Simulation summary

We ran DFT (r2SCAN) on WMoRh2 in Pmm2 and found that its formation enthalpy is -0.2 eV per atom. When Cu₃ZnGe in R3̄m is calculated with DFT (r2SCAN), the formation enthalpy is 0.0 eV per atom. When LaCoGa2 in Cmmm is calculated with DFT (r2SCAN), the formation enthalpy is -0.5 eV per atom. We ran r²SCAN+U+rVV10 on TlV₂Br₆ in C2/m and found that its formation enthalpy is -1.0 eV per atom.